First-principles data

In4Te5S [No. 8], point defect V_Te^{×} (site 2 of 3), supercell size: 30 atoms
functional: r²SCAN
mean outward shift of the defect site's first shell of neighbours: 0.062 Å
largest shift of a host atom: 1.582 Å

HfSnO4 [No. 65], point defect V_Hf^{×}, supercell size: 24 atoms
functional: GGA-PBEsol
mean outward shift of the defect site's first shell of neighbours: 0.145 Å
largest shift of a host atom: 0.170 Å

Ti4CN [No. 65], point defect V_N^{×}, supercell size: 24 atoms
functional: DFT-LDA
mean outward shift of the defect site's first shell of neighbours: 0.019 Å
largest shift of a host atom: 0.039 Å

Au3K3Sb2 [No. 166], point defect V_K^{×} (14-fold site), supercell size: 32 atoms
functional: GGA-PBEsol
mean outward shift of the defect site's first shell of neighbours: -0.060 Å
largest shift of a host atom: 0.511 Å

Mo2SeTe3 [No. 164], point defect Se_Te^{×} (site 1 of 3), supercell size: 36 atoms
functional: rev-vdW-DF2
mean outward shift of the defect site's first shell of neighbours: -0.060 Å
largest shift of a host atom: 0.060 Å

Sb2SeTe2 [P1], neutral Se vacancy (site 2 of 3), 30-atom cell
functional: PBE+D3(BJ)
mean outward shift of the defect site's first shell of neighbours: -0.121 Å
largest shift of a host atom: 0.258 Å

AlTi2C MAX phase, point defect V_Ti^{×}, supercell size: 32 atoms
functional: GGA-PBE
mean outward shift of the defect site's first shell of neighbours: 0.081 Å
largest shift of a host atom: 0.081 Å

GeSi3 [No. 160], point defect Si_Ge^{×} (site 1 of 2), supercell size: 32 atoms
functional: GGA-PBEsol
mean outward shift of the defect site's first shell of neighbours: -0.033 Å
largest shift of a host atom: 0.039 Å

Al4GaPAs4 [No. 160], point defect Ga_P^{×}, supercell size: 40 atoms
functional: GGA-PBE
mean outward shift of the defect site's first shell of neighbours: 0.103 Å
largest shift of a host atom: 0.127 Å

NiCo2Si6 [No. 164], point defect V_Ni^{×}, supercell size: 36 atoms
functional: GGA-PBE
mean outward shift of the defect site's first shell of neighbours: -0.077 Å
largest shift of a host atom: 0.103 Å

spinel Al2MgS4, point defect Al_Mg^{×}, supercell size: 28 atoms
functional: r²SCAN
mean outward shift of the defect site's first shell of neighbours: -0.112 Å
largest shift of a host atom: 0.116 Å

ZnCdMgO3 [No. 11], point defect Zn_Mg^{×}, supercell size: 24 atoms
functional: r²SCAN
mean outward shift of the defect site's first shell of neighbours: 0.025 Å
largest shift of a host atom: 0.052 Å

AlGa2In5Sb8 [No. 38], point defect In_Sb^{×} (next to 2 Ga and 2 In), supercell size: 32 atoms
functional: r²SCAN
mean outward shift of the defect site's first shell of neighbours: -0.027 Å
largest shift of a host atom: 0.119 Å

FeBi2LaO6 [No. 146], point defect Fe_Bi^{×} (site 1 of 2), supercell size: 30 atoms
functional: GGA-PBEsol
mean outward shift of the defect site's first shell of neighbours: -0.213 Å
largest shift of a host atom: 0.383 Å

WTaSi4 [No. 65], point defect Ta_W^{×}, supercell size: 36 atoms
functional: r²SCAN
mean outward shift of the defect site's first shell of neighbours: 0.020 Å
largest shift of a host atom: 0.024 Å

Mo2SSeTe2 [No. 156], point defect Se_Te^{×} (site 1 of 2), supercell size: 24 atoms
functional: PBE+D3(BJ)
mean outward shift of the defect site's first shell of neighbours: -0.035 Å
largest shift of a host atom: 0.035 Å

Ge2SbAsTe5 [P3m1], neutral Te vacancy (next to 3 Sb), 36-atom cell
functional: rev-vdW-DF2
mean outward shift of the defect site's first shell of neighbours: -0.165 Å
largest shift of a host atom: 0.186 Å

WNbS2Te2 [No. 187], point defect V_Nb^{×}, supercell size: 24 atoms
functional: rev-vdW-DF2
mean outward shift of the defect site's first shell of neighbours: -0.037 Å
largest shift of a host atom: 0.118 Å

Cu3AgTa2 [No. 156], point defect Ta_Ag^{×}, supercell size: 24 atoms
functional: r²SCAN
mean outward shift of the defect site's first shell of neighbours: -0.009 Å
largest shift of a host atom: 0.110 Å

Be4CuAl [Cm], neutral Be-on-Al antisite, under -4.5% of biaxial strain in the (110) plane, 36-atom cell
functional: GGA-PBE
mean outward shift of the defect site's first shell of neighbours: -0.039 Å
largest shift of a host atom: 0.059 Å

LiIrAl2 [Fm-3m], neutral Ir vacancy, 32-atom cell
functional: GGA-PBE
mean outward shift of the defect site's first shell of neighbours: 0.076 Å
largest shift of a host atom: 0.076 Å

NiRu [No. 166], point defect V_Ni^{×}, supercell size: 32 atoms
functional: GGA-PBEsol
mean outward shift of the defect site's first shell of neighbours: -0.013 Å
largest shift of a host atom: 0.022 Å

Al2Nb3Ti3C4 [No. 164], point defect V_C^{×} (next to 6 Nb), supercell size: 48 atoms
functional: GGA-PBE
mean outward shift of the defect site's first shell of neighbours: 0.022 Å
largest shift of a host atom: 0.048 Å

MoWTe4 [No. 11], point defect V_Te^{×} (site 2 of 4), supercell size: 24 atoms
functional: PBE+D3(BJ)
mean outward shift of the defect site's first shell of neighbours: 0.107 Å
largest shift of a host atom: 0.137 Å